Computed values

In₃Mg (space group Cmce, no. 64) | DFT-r2SCAN | cell volume per atom: 25.1 Å^3/atom